Compound	Space group	Case	Functional	Remark	Result
Sr2Zn2Sb2O	P63/mmc, #194	-	r2SCAN	-	electron effective mass 0.26 m₀
Cu3Si	Pmm2, #25	-	r2SCAN	-	near-Fermi-level density of states (DOS, window half-width ≈ 0.2 eV) 0.247 states/eV per atom; mean Fermi velocity ⟨v_F⟩ 9.362 10⁵ m/s
Ca2La4Hf2ON	I4/mmm, #139	-	PBEsol	-	atomic volume 24 Å³ per atom
Hg2Zn3STe4	R3m, #160	at the lattice parameters of Cd2Zn3STe4	PET-OMAD-S+D3(BJ) (machine-learned potential)	without LO-TO splitting	highest optical phonon frequency at Γ 313 cm-1
Pt2CuAl	I4/mmm, #139	-	r2SCAN	-	atomic volume 14 Å³ per atom
CuRh2	I4/mmm, #139	-	PBEsol	-	near-Fermi-level density of states (DOS, window half-width ≈ 0.2 eV) 1.395 states/eV per atom; mean Fermi velocity ⟨v_F⟩ 3.250 10⁵ m/s; directionally averaged bare plasma frequency 6.233 eV; Drude plasma frequency for light polarized in the basal plane 6.213 eV; bare c-axis plasma frequency ω_p,c 6.271 eV; direction-averaged ρλ 5.188 10⁻¹⁶ Ω m²
YCuZnAl	R3m, #160	-	r2SCAN	-	atomic volume 19 Å³ per atom
HfMoSi	P-62m, #189	at the lattice parameters of TaMoSi	PBEsol	-	near-Fermi-level density of states (DOS, window half-width ≈ 0.2 eV) 0.897 states/eV per atom